r²SCAN gives Sc5GeS4 (110) in I4/m (film thickness 11.7 Å) a work function of 2.59 eV.
GGA-PBEsol gives the (010) surface of CsRbAuP in Ama2 (11.4 Å film) a surface energy per unit area of 0.46 J/m².
PET-OMat-S (machine-learned potential) gives Sc8C4Sb2AsP in Imm2 a ΔEf of -0.82 eV per atom.
BEEF-vdW predicts that a Ge atom occupying a Si lattice site (9-fold site) in LaPd6Si4 in P-6m2 (on 1 of 12 sublattice sites) (remark: doubtful: it includes the strain energy of another functional's geometry) has a substitution energy of 0.43 eV.
GGA-PBEsol predicts that Ba2CuN2 (100) in I4/mmm (film thickness 4.0 Å) has a work function of 1.71 eV.
mBEEF predicts that a neutral Na vacancy in KNaAl2Si2 in P4mm (48-atom cell) (remark: doubtful) has a total spin magnetic moment of the cell of 0.480 μB and a maximum spin magnetic moment on a single atom of 0.024 μB.
r²SCAN predicts that Au substituting for Ag (11-fold site) in La2Ag3Cu2 in C2/m (1 in 12) has an a-axis length of 10.21 angstrom, a unit-cell parameter b of 4.251 angstrom, a unit-cell parameter c of 6.972 angstrom, an average nearest-neighbor distance at the 11-coordinate dopant site of 3.096 angstrom and a relative change in volume per atom of -0.089 %.
rev-vdW-DF2 gives neutral Al on the As site in ordered In0.75Al0.25As0.25Sb0.75 in C2 (48-atom host supercell, chemical potentials taken from the elemental phases) (remark: doubtful: it includes the strain energy of another functional's geometry) a defect formation energy of 1.74 eV.
r²SCAN predicts that a Li atom occupying a Fe lattice site in Co2FeAl in Fm-3m (on 1 of 8 sublattice sites) has an a-axis length of 5.650 angstrom, an average nearest-neighbor distance at the 8-coordinate dopant site of 2.490 angstrom and a relative change in volume per atom of -0.453 %.
PBEsol+SOC predicts that a Cl atom occupying a S lattice site (4-fold site) in Ba2Cu3VS6 in C2/c (on 1 of 12 sublattice sites) has a total spin magnetic moment of the cell of 0.999 μB, a maximum spin magnetic moment on a single atom of 0.950 μB and a maximum absolute site-resolved orbital moment m_orb of 0.032 μB.
SG4 predicts that a Sn atom occupying a Pb lattice site (site 4 of 4) in ordered PbS0.875Se0.125 in Cmmm (Sn doping level: 12.5%) has a calculated energy separation between the highest filled and lowest empty states of 0.042 eV.
r²SCAN gives the (10-10) surface of Pb3SnS4 in R-3m (6.0 Å film) a surface energy per unit area of 0.36 J/m².
r2SCAN+D3(BJ) gives a neutral vacant vanadium site (site 1 of 2) in ordered WVS3.5Se0.5 in Cm (24-atom host supercell, chemical potentials taken from the elemental phases) (remark: doubtful: the cell, or its vacuum, may be too small for this result) a defect formation energy of 5.28 eV.
HSE predicts that the (010) surface of HfCo6Zn5 in Cmmm (6.1 Å film) has a magnetic moment per atom of 0.79 μB/atom.
HSE gives a neutral interstitial F atom in KCdBiCl6 in P312 (supercell size: 27 atoms) a displacement d_max of the most displaced host atom of 2.803 angstrom.
r2SCAN+D3(BJ) gives Nb substituting for Sb in CuSbS in Pnma (1 in 8) (remark: doubtful) a substitution energy of 1.02 eV.
r²SCAN predicts that WPdAu3 in Cm has a density of 17.81 g/cm^3, an avg. NN distance rNN of 2.765 angstrom, an a-axis length of 9.073 angstrom, a unit-cell parameter b of 3.939 angstrom, a unit-cell parameter c of 6.422 angstrom and an interaxial angle β in the conventional cell of 134.3 deg.
PBEsol+DMFT predicts that a neutral Cr self-interstitial in AgTl2CrCl6 in C2/m (supercell size: 30 atoms) has a largest local d moment surviving at long times in the paramagnet of 3.932 μB and a maximum equal-time d-shell moment of 4.002 μB.
HSE gives CaSc4Zn5 (110) in P4/mmm (film thickness 7.1 Å) (remark: doubtful: it includes the strain energy of another functional's geometry) a surface energy per unit area of 1.24 J/m².
r2SCAN+SOC predicts that ordered AlAs0.4Sb0.6 (11-20) in R3m (film thickness 8.4 Å) (remark: doubtful: it includes the strain energy of another functional's geometry) has a surface energy per unit area of 0.63 J/m².
r²SCAN gives Zr3Fe2Cu (110) in P4/mmm (film thickness 6.6 Å) an avg. NN distance rNN of 2.635 angstrom, a slab thickness d between the centres of the outermost atoms of 4.631 angstrom and a minimum nearest-neighbour distance of 2.504 angstrom.
GGA-PBEsol gives a neutral vacant Ge site in Hf2GeAs3 in P-4m2 (24-atom host supercell, chemical potentials taken from the elemental phases) a defect formation energy of 0.46 eV.
r2SCAN+D4 gives Sb substituting for Se (next to 2 Cd and 2 Zn) in CdZn3Se4 in Amm2 (1 in 16) a total spin magnetic moment of the cell of 1 μB and a maximum spin magnetic moment on a single atom of 0.256 μB.
In experiments on CdS (P63mc), the electron affinity is 4.5 eV (approximate value). r²SCAN gives the (11-20) surface of CdS in R3m (10.3 Å film) an electron affinity (EA) of 4.18 eV.
r2SCAN+rVV10 gives Sb8Te3 in C2/m a DOS within ~0.4 eV of EF of 0.159 states/eV per atom.
HSE predicts that Ba2WInO6 in Fm-3m (remark: doubtful: the run may have ended in a false, metastable or unconverged electronic or spin state) has a DOS within ~0.4 eV of EF of 0.367 states/eV per atom.
mBEEF predicts that BaCF in C2/m has an electron band mass of 0.94 m0.
GGA-PBEsol gives P substituting for Se (site 2 of 9) in a sheet of HfSn4SSe9 (1 in 18) (remark: doubtful) a work function of 5.86 eV.
SevenNet-0 (machine-learned potential) predicts that La2NiGa6 in Fm-3m has a longitudinal sound speed in the polycrystalline material of 4.047 km s⁻¹, a transverse elastic wave velocity in the polycrystal of 1.838 km s⁻¹ and an elastic Debye temperature θD of 227.6 K.
SG4 gives Sr4Ca2SSe3Te2 in C2/m an average volume per atom of 30.1 Å³ per atom.
GGA-PBEsol gives Ti8C2N (001) in C2/m (film thickness 13.4 Å) a DOS within ~0.2 eV of EF of 1.025 states/eV per atom.
r²SCAN predicts that the (001) surface of VNbO4 in I41/a (12.6 Å film) has a magnetic moment per atom of 0.33 μB/atom.